Crystal & Space group & System & Method & Remark & Result \\
\hline
ordered PbS$_{0.75}$Te$_{0.25}$ & Cm, No. 8 & - & mBJ & - & computed largest energy gap near the Fermi level 0.938 eV; computed HOMO-LUMO gap 0.938 eV \\
MgPt7Sb2P2 & C2/m & Bi substituting for Sb, 1 in 8 & PET-OMat-S (machine-learned potential) & - & substitutional energy 0.28 eV \\
Sr$_2$CuP$_2$O$_8$ & C2/m, No. 12 & - & HSE06 hybrid DFT & not the ground state & net magnetization 0.08 Bohr magnetons per atom \\
RbKPdBr4 & Pmmm & I substituting for Br, 1 in 16 & HSE06 hybrid DFT & - & computed largest energy gap near the Fermi level 2.587 eV; computed HOMO-LUMO gap 2.587 eV \\
Sr$_2$PtAl(11$\bar{2}$0) & R3m, No. 160 & 4.3 Å thick film & GGA-PBEsol & - & E$_{surf}$ 0.64 J/m2 \\
Ir$_6$Al$_2$B & - & (111) film, ≈9-Å-thick layer with the outermost Al substituted by Ga, indices in the ordered crystal's lattice basis & GGA-PBEsol & - & WF 5.41 eV \\
K$_2$NaCuF$_6$ & Fm$\bar{3}$m, No. 225 & point defect O$_{\mathrm{F}}$, 16.7% O doping & r2SCAN meta-GGA & - & computed largest energy gap near the Fermi level 4.680 eV; computed HOMO-LUMO gap 0.000 eV \\
ordered Hf$_{0.5}$Ti$_{0.5}$SeTe & P3m1, No. 156 & - & HSEsol & - & density of states within about 0.4 eV of the Fermi energy 0.270 states/eV per atom \\
BaRhPtIn2 & P4/nmm & neutral Rh vacancy, 30-atom cell, from the pure elements & MS1 & doubtful: it includes the strain energy of another functional's geometry & formation energy E$_f$ 0.53 eV \\
NbSn2S6 & - & Al substituting for Sn in a sheet, 1 in 8 & HSE06 hybrid DFT & - & density of states within about 0.4 eV of the Fermi energy 0.181 states/eV per atom \\
InAl3P2As2 & R3m & (11-20) surface, 8.0 Å film & r2SCAN+SOC & doubtful: it includes the strain energy of another functional's geometry & E$_{surf}$ 0.82 J/m2 \\
ordered Hf$_{0.2}$Ti$_{0.8}$SeTe & P3m1, No. 156 & neutral point defect V$_{\mathrm{Se}}$ (site 1 of 5), 45-atom supercell, referenced to the pure elements & PET-OMat-S (machine-learned potential) & doubtful: it includes the strain energy of another functional's geometry & formation energy E$_f$ 2.26 eV \\
Mg$_6$ZnIn$_2$(10$\bar{1}$0) & P$\bar{6}$2m, No. 189 & 14.0 Å thick film & r2SCAN meta-GGA & - & E$_{surf}$ 0.68 J/m2 \\
WMo2Co2 & I4mm & (110) surface, 8.8 Å film & r2SCAN meta-GGA & - & density of states within about 0.2 eV of the Fermi energy 0.810 states/eV per atom; spin polarization P close to the Fermi level -26.00 %; largest atomic spin magnetic moment 1.181 μB \\
Sc$_5$InN$_6$ & Pmmm, No. 47 & point defect C$_{\mathrm{N}}$ (site 2 of 4), site fraction 1/12 & HSE06 hybrid DFT & doubtful: the k-mesh, or the interpolation on it, may be too coarse & computed largest energy gap near the Fermi level 1.071 eV \\
Li6S2Se & I4/mmm & - & r2SCAN meta-GGA & - & computed minimum direct band gap 3.922 eV \\